Computed values

Compound  Case  Method  Remark  Result
amorphous SiO₂ surface bearing 4.1 OH groups per nm²  reaction O-H* + HfCp2Me2 → O-Hf(C5H5)2Me* + CH4 (HfCp2Me2 = bis(cyclopentadienyl)dimethylhafnium), lateral cell area 1.45 nm², under 10 Pa of gas  transition-state theory on rev-vdW-DF2//r²SCAN+rVV10  this method missed its lab check on sticking probabilities; a lower path may exist; one patch of a glass that a learned potential made; the slab has a lower form  log10 of the net rate per site in s⁻¹ at 150 °C, ignoring competing reactions 4.1; log10 of the net rate per site in s⁻¹ at 250 °C, ignoring competing reactions 4.0; log10 of the net rate per site in s⁻¹ at 350 °C, ignoring competing reactions 3.7; log10 of the net rate per site in s⁻¹ at 450 °C, ignoring competing reactions 3.1
amorphous Al2O3 with 7.2 OH per nm²  reaction O-H* + IiPr → O* and (IiPr·H)* (IiPr = 1,3-diisopropylimidazol-2-ylidene), 2.22 nm² cell, gas at 10 Pa  transition-state theory on optB88-vdW//r²SCAN+rVV10  r2SCAN+rVV10 missed its lab check on sticking probabilities; no saddle was found; one patch of a glass that a learned potential made; the path is probably at a poor site; the product can fall back, so it assumes a further step that takes 1 s; the slab has a lower form  log10 of the net rate per site in s⁻¹ at 150 °C, ignoring competing reactions -1.2; log10 of the net rate per site in s⁻¹ at 250 °C, ignoring competing reactions -0.9; log10 of the net rate per site in s⁻¹ at 350 °C, ignoring competing reactions -0.7; log10 of the net rate per site in s⁻¹ at 450 °C, ignoring competing reactions -0.8
NH₂/NH-terminated amorphous Si₃N₄ (4.3 NH₂/nm², 4.3 NH/nm²)  reaction N-H* + Ti(NMe2)4 → N-Ti(NMe2)3* + HNMe2 (Ti(NMe2)4 = tetrakis(dimethylamido)titanium) at a full inhibitor layer of acetic acid (bound by AcOH + NH2* → C2H3O2* + NH3; 4.3 per nm²), lateral cell area 1.16 nm², under 10 Pa of gas  transition-state theory on rev-vdW-DF2//r²SCAN+rVV10  not checked against measurements; its edge-sharing tetrahedra may be unusually reactive; one patch of a glass that a learned potential made; the slab has a lower form; with estimated vibrations  log10 of the net rate per site in s⁻¹ at 150 °C, ignoring competing reactions -16.1; log10 of the net rate per site in s⁻¹ at 250 °C, ignoring competing reactions -13.8; log10 of the net rate per site in s⁻¹ at 350 °C, ignoring competing reactions -12.2
bare Ru(0001)  reaction HfCl4 → HfCl3* + Cl* at a full inhibitor layer of bis(dimethylamino)dimethylsilane (bound by SiMe2(NMe2)2 → SiC6H17N2* + ½ H2; 1.9 per nm²), 1.57 nm² cell, gas at 10 Pa  transition-state theory on optB88-vdW//r²SCAN+rVV10  not checked against measurements; an unconfirmed saddle; the inhibitors move aside, over an unknown barrier; the product can fall back, so it assumes a further step that takes 1 s; with estimated vibrations  log10 of the net rate per site in s⁻¹ at 150 °C, ignoring competing reactions -0.8; log10 of the net rate per site in s⁻¹ at 250 °C, ignoring competing reactions -3.2; log10 of the net rate per site in s⁻¹ at 350 °C, ignoring competing reactions -4.8